Calculated properties

* Ge(111):H with one H per top Ge, etch step I(g) → I (on its neighbour Ge), with the surface's Ge-Ge parted (the first reaction of I• near the Ge-Ge back bond of (*Ge)GeI3; once the site has reacted with 2 HI), 1.25 nm² cell: RPBE//r2SCAN+rVV10 (remark: not checked against measurements; without the halogen atom's spin-orbit coupling) adsorption energy before reaction (negative if bound) -0.23 eV
* bare Rh(111) surface, C atom (in C5H7CuO2; bonded to O and 2 C; one of 2 alike) of the adsorbed product of the step Cu(acac)2 → Cu(acac)* + acac*, coverage 1.01 per nm²: PBEsol ΔSCF on r2SCAN+rVV10 geometries (remark: not checked against measurements; the product may have lower forms) EB(C 1s) + Φ(adsorbate-free surface) − EB(C 1s of C bonded to 4 H in gas-phase CH4) 0.38 eV
* bare α-quartz SiO2(0001), closed by siloxane bridges, one impact of a neutral 50 eV Ar atom, incident along the normal, on a line that passes 1.66 Å from O at the top and 1.59 Å from O 0.2 Å below the top, slab at 0 K: DFT-r2SCAN (remark: not checked against measurements; a longer run might end differently; one trajectory, not a mean) net energy change after the Ar impact: relaxed slab with the Ar plus whatever left it at rest, minus pristine slab plus free Ar 2.16 eV
* the reaction Sc(cyclo[CCHCHCHCH])(Me-amd)(Cp)* → Sc(Me-amd)(Cp)* + cyclo[CCHCHCHCH]* on Sc/Si-terminated ScSi(010) (axes c < a < b), Me-amd: N,N'-dimethylacetamidinate: harmonic transition-state theory on RPBE//rev-vdW-DF2 (remark: the saddle is mainly another motion than the bond's breaking) log10(k_rev/s⁻¹) at 300 °C, per site at unit coverages 7.4
* ZrB2 (space group P6/mmm), dissolved Mn, rich limits set by the pure elements or spontaneous vacancies, ignoring other compounds: PBEsol on r2SCAN geometries (remark: the same calculation in r2SCAN missed its lab check; may not be converged with the cell's size; this route is in doubt) equilibrium activation energy for diffusion by the Zr vacancy mechanism, relative to its most stable site (Zr-rich limit) 11.11 eV, Q (V_Zr mechanism, equilibrium, B-rich, from the most stable site) 7.49 eV
* amorphous InGaZnO_x (In/Ga/Zn molar ratio 3/1/1), O atom (neighbours Zn at 2.05 Å (which has 4 O), Zn at 2.08 Å (4 O), In at 2.10 Å (5 O), In at 2.16 Å (4 O); 2.46 Å from the defect) at an O vacancy (charge +2; the missing O was bonded to 3 In and 1 Zn; nearest metals In at 2.5 Å, In at 2.6 Å, Zn at 2.7 Å, In at 2.9 Å and In at 3.4 Å), 1 eV broadening, energy scale calibrated to ZnO's measured peak: r2SCAN with half a core hole (remark: not checked against measurements; a learned potential made the glass) peak absorption cross section at the oxygen K edge (1st peak out of 3) 1.29 Mb, cross section at the 2nd of 3 maxima in the O K-edge NEXAFS 0.96 Mb, O K-edge XANES peak cross-section (peak 3 of 3) 0.63 Mb
* corundum (Al2O3), C_O-C_O pair, charge 0, spin 1, about C1 symmetry: DD-PBE0 on HSE06 geometries (remark: such values missed their lab check; not corrected for spin contamination; values under 150 MHz may be the supercell's) ZFS parameter D (spin-spin only) 8452 MHz, absolute value of the rhombic ZFS parameter E (spin-spin part) 79 MHz
* Mg3CdTe4 (space group P-43m), vanadium incorporated on the magnesium sublattice, an ordered alloy: DFT-HSE06 (remark: this method missed its lab check) maximum stable charge state, q_max 1 e, lowest stable charge state q 0.00 e
* gaseous 4-MeC6H4NH2, name: 4-methylaniline: binary-encounter-Bethe (BEB) theory on G0W0 levels//ωB97X-D3(BJ) (remark: this method missed its lab check) σ_max (total electron-impact ionization) 20.1 Å²
* cerium-doped ZrO2 in the polar Pca2_1 phase, Ce on 6.25% of cation sites, (111) film at +1% biaxial strain, one quasi-random Zr30Ce2O64 cell, uniform polarization reversal through the tetragonal structure: HSE06 on r2SCAN+rVV10 geometries calculated energy gap (at the transition state) 4.09 eV
* amorphous Ta2O5 between TiN(001) electrodes with 5.2 more O per nm², Ti atom (bonded to 1 O at 1.81 Å and 5 N at 2.04 to 2.23 Å; bonded to the added O; in the electrode's outer plane) at interstitial O (1.8 Å into the amorphous Ta2O5 from the electrode's outer plane) in a stack: LAK ΔSCF on r2SCAN geometries (remark: atoms' shifts narrowly missed their lab check; one small model of the interface; includes a wider rearrangement of the stack; atoms move off their sites) defect-induced shift in the Ti 2p binding energy of the same atom 0.53 eV
* bare W(110) surface, surface W atom (bonded to 10 W, and to I of the adsorbate; level with the adsorbate-free surface's top heavy atom; one of 2 alike) beside intact adsorbed EtI, coverage 0.88 per nm²: RPBE ΔSCF on r2SCAN+rVV10 geometries (remark: its lab check passed, but had no case like this; at best metastable, as a reacted form is lower) W 4f7/2 core-level binding energy (CLBE, Fermi-level reference, aligned to one measured peak) 31.20 eV, EB(W 4f7/2) − EB(substrate W 4f7/2) -0.19 eV
* zincblende GaP (space group F-43m), Mg_Ga-Cd_Ga pair, charge -1, spin 1/2, about Cs symmetry, nucleus: P with 2 Ga at 2.30 to 2.31 Å, 1 Mg at 2.49 Å and 1 Cd at 2.52 Å, with the most spin: r2SCAN on HSE06 geometries (remark: the isotropic part lacks core polarization) isotropic ³¹P hyperfine coupling constant 94.2 MHz, ³¹P anisotropic hyperfine coupling constant b (A∥ = a + 2b) 101 MHz
* gallium zinc oxide (amorphous, 5 Ga per 1 Zn), Ga atom (bonded to 4 O at 1.80 to 1.94 Å), defect-free, quenched sample 8: LAK on r2SCAN geometries (remark: such values missed their lab check; a learned potential made the glass) nuclear quadrupole coupling constant C_Q of ⁷¹Ga 17.8 MHz
* amorphous InGaZnO_x (In/Ga/Zn molar ratio 5/1/6), Zn atom (bonded to 4 O; 3.82 Å from the defect) at interstitial H (charge -1; as H on metal; nearest metals Zn at 1.7 Å, In at 1.9 Å, Zn at 2.2 Å, Zn at 3.3 Å and In at 3.5 Å): DFT-r2SCAN (remark: not checked against measurements; a learned potential made the glass; usually not the lowest form at this charge; without the cell's charged background, about 0.2 eV higher per unit of positive charge; with the core hole its sign may differ) Zn 1s XPS binding energy shift (initial-state approximation) referenced to the mean of all Zn sites in the defect-free film 0.28 eV, initial-state Zn 1s core-level binding energy shift relative to the same atom in the defect-free structure -0.09 eV
* indium gallium oxide (amorphous, 1 In per 1 Ga), O atom (bonded to 4 In at 2.12 to 2.26 Å), defect-free, quenched sample 5: LAK on r2SCAN geometries (remark: such values missed their lab check; a learned potential made the glass; the sign means little, as η is near 1) C_Q (e²qQ/h) of ¹⁷O 2.54 MHz
* Ag at the (20-21)[1-210] symmetric tilt grain boundary in hcp Ru, substituting for Ru 2.2 Å from the boundary plane, one solute atom per 0.72 nm²: DFT-r2SCAN (remark: this method missed its lab check) E_seg vs. substitutional solute in bulk Ru (E_seg < 0: segregation favored) -0.28 eV
* clean β-Mo2N(001), ordered monolayer of the amine C4H11N (R-NH2 → RNH2*, R = butyl), 3.69 molecules per nm², 2 per cell: optB88-vdW on rev-vdW-DF2 geometries (remark: not checked against measurements; r2SCAN+rVV10's magnetism here may be an artefact; the uncoated surface has a lower, rebuilt form) energy change per molecule on reaction of the gas with the uncoated surface (negative if energy is released) -1.56 eV
* gaseous MoCl4(thf)2, name: tetrachlorobis(tetrahydrofuran)molybdenum: ωB97X-D3(BJ) zero point energy (ZPE) 6.715 eV
* clean MgO(100), one impact of a neutral 35 eV Ar atom, incident along the normal, aimed at a point 0.1 Å from the middle of the widest gap between the top atoms, on a line that passes 1.40 Å from O at the top and 1.45 Å from Mg at the top, slab at 0 K, depths below the host's highest atom, negative above it: r2SCAN molecular dynamics (remark: the total energy wasn't well conserved; one trajectory, not a mean) E_kin,proj(t = 30.1 fs) 7.86 eV, E_kin,proj(t = 44.3 fs) 2.62 eV, E_kin,proj(t = 125 fs) 2.32 eV, E_kin,proj(t = 152.3 fs) 6.22 eV, E_kin,proj(t = 186 fs) 7.28 eV, E_kin,proj(t = 207.9 fs) 7.30 eV
* [Fe(C10H12N2O8)]²⁻ in aqueous solution, distorted octahedral, quintet, ligand bound by 2 amine N and 4 carboxyl O; ligand, in any protonation state: ethylenediaminetetraacetate: B3LYP-D4/C-PCM with no outer waters shortest iron–carboxyl oxygen bond length 2.099 Å, length of the longest iron–carboxyl oxygen bond 2.148 Å, bond length d(Fe–N) to the amine donor 2.265 Å
* bilayer of α-In2Se3-type Ga2Te3 (fourfold side up) on α-In2Se3-type Ga2Te3 (fourfold side down) in AbBcA CaBbC stacking, sites lettered from the bottom, anions in capitals: HSE06 on r2SCAN+rVV10 geometries (remark: not checked against measurements; a layer's own planes slip at some shifts, so it may keep its form only by symmetry) VBM vs. upper vacuum level (at 0.30 of Γ→M) -4.611 eV, fraction of the VBM state localized on layer 1 from the bottom 50 %, fraction of the VBM state localized on layer 2 from the bottom 50 %, CBM energy at the M point referenced to the top-surface vacuum level -4.123 eV, contribution of layer 1 from the bottom to the conduction band minimum 50 %, contribution of layer 2 from the bottom to the conduction band minimum 50 %
* loss of one H atom from adsorbed CHCHCHCHCH to the surface, forming CHCHCHCHC* and H*, on Si-terminated Mo5Si3(110): r2SCAN+rVV10//rev-vdW-DF2 (remark: the same calculation in rev-vdW-DF2 missed its lab check) activation energy from the adsorbed reactant 0.98 eV
* HfO2(-111) (monoclinic, hydroxylated, 2.3 terminal OH nm⁻² + 2.3 bridging OH nm⁻²), O atom (in C10H14IrO4; bonded to C and Ir; one of 3 alike) of the adsorbed product of the step O-H* + Ir(acac)3 → O-Ir(acac)2* + Hacac, coverage 0.76 per nm²: r2SCAN on r2SCAN+rVV10 geometries (remark: the product may have lower forms) ground-state Bader charge of O -1.09 e, Bader charge on O in the core-hole state, including the charge of the hole -0.69 e, gain in QTAIM electron population of the adsorbate due to the core hole (exaggerates the charge transfer) 0.21, max–min spread in initial-state O 1s chemical shifts among like atoms 0.19 eV
* indium zinc oxide (amorphous, 1 In per 2 Zn), O atom (bonded to 4 Zn; 3.45 Å from the defect) at interstitial H (charge -1; as H on metal; nearest metals Zn at 1.7 Å, Zn at 1.8 Å, In at 2.9 Å, Zn at 3.0 Å and Zn at 3.2 Å): LAK on r2SCAN geometries (remark: such values missed their lab check; a learned potential made the glass; usually not the lowest form at this charge) C_Q (e²qQ/h) of ¹⁷O 1.56 MHz
* bulk MgCl2 (space group R-3m), etch reaction MgCl2(s) + 2 SMe2(g) → MgCl2(SMe2)2(g): ωB97M-V//r2SCAN+rVV10 (remark: only r2SCAN+rVV10 has a lab check's verdict) overall reaction energy per removed atom 0.83 eV
* α-quartz GeO2 (space group P3121), F on O's site next to a vacancy of O, charge 0, spin 1/2, about C1 symmetry, nucleus: F with 1 Ge at 1.73 Å, part of the defect, 3.17 Å from the atom with the most spin: DFT-HSE06 (remark: this charge is never the stable one) ∫(ρ↑ − ρ↓) dV over the atom's Voronoi cell 0.008 electrons, p-orbital spin population in the atom's PAW sphere 0.001 electrons
* reaction Al(N(CH3)2)(hfac)* → Al(N(CH3)2)* + hfac* on Al/Cu-terminated θ-CuAl2(101), hfac: hexafluoroacetylacetonate: r2SCAN+rVV10//rev-vdW-DF2 (remark: this method puts whole depositions too far uphill; the surface itself rearranges) reaction energy with each species adsorbed separately 1.03 eV
* amorphous In-Ga oxide (In:Ga = 1:5), O atom (neighbours Ga at 1.84 Å (which has 4 O), Ga at 1.96 Å (5 O), In at 2.12 Å (5 O)), defect-free, quenched sample 7, 1 eV broadening, energy scale calibrated to ZnO's measured peak: LAK with a full core hole on r2SCAN geometries (remark: not checked against measurements; a learned potential made the glass) peak absorption cross section at the oxygen K edge (1st peak out of 3) 1.01 Mb, cross section at the 2nd of 3 maxima in the O K-edge NEXAFS 0.75 Mb, O K-edge XANES peak cross-section (peak 3 of 3) 0.66 Mb
* oxidative addition Mo(C6H6)(CO)2(g) + CH3CH2I(g) → Mo(C2H5)(C6H6)I(CO)2(g): ωB97M-V//ωB97X-D3(BJ) (remark: this method missed its lab check on transition metals' reaction enthalpies; the path may end in a higher isomer of the product) ΔHr(T = 298 K) -151.9 kJ/mol, ΔrG(100 °C, 1 bar) -82.7 kJ/mol, ΔrG(200 °C, 1 bar) -63.9 kJ/mol, ΔrG(300 °C, 1 bar) -45.4 kJ/mol, ΔrG(400 °C, 1 bar) -27.0 kJ/mol
* tantalum-doped TiO2 in the anatase (I41/amd) structure (Ta on 1.56% of Ti sites, 4.6×10²⁰ Ta atoms per cm³), periodic array of neutral dopants, at the undoped r2SCAN lattice, no spin-orbit coupling: TASK on r2SCAN geometries (remark: not checked against measurements) Fermi energy above the conduction band edge for jellium doping of the pure host to the same electron density 0.201 eV
* single yttrium adatom supported on monolayer SnS2 in the 1T phase: r2SCAN+rVV10 (remark: may depend on the cell and k-mesh) d_min(adatom–S) at the lowest-energy adsorption site 2.57 Å, height above the topmost atom of the clean surface at the most stable adsorption site 0.95 Å, q_Bader at the most stable adsorption site 1.84 e, adatom local spin magnetic moment, magnitude, by Hirshfeld analysis at the energetically most favourable site 0.00 μ_B